DFT results

* a 6-atom Ir cluster on Cu(100), lowest form found, unreacted with the surface: PBEsol (remark: the same calculation in r2SCAN+rVV10 missed its lab check; a larger cell may hold a lower, longer shape) binding energy per atom relative to isolated adatoms (positive = bound) 1.30 eV, energy required to detach a single atom from the cluster onto the bare surface as an isolated adatom 2.46 eV, energy per atom relative to the bulk metal 1.33 eV, E_bind per atom, free-atom reference (positive = stable) 7.04 eV, energy cost of dividing into two surface-bound clusters with 4 and 2 atoms 2.66 eV
* a 5-atom Al cluster on Mo(110), lowest form found, unreacted with the surface: RPBE (remark: the same calculation in r2SCAN+rVV10 missed its lab check) binding energy per atom relative to isolated adatoms (positive = bound) 0.29 eV, energy required to detach a single atom from the cluster onto the bare surface as an isolated adatom 0.31 eV, energy per atom relative to the bulk metal -0.67 eV, E_bind per atom, free-atom reference (positive = stable) 3.82 eV, energy cost of dividing into two surface-bound clusters with 3 and 2 atoms 0.46 eV